When the (110) facet of Bi2Pd (Fm-3m, no. 225) (14.3 Å film) is calculated with r2SCAN+SOC, the surface formation energy is 0.47 J/m^2.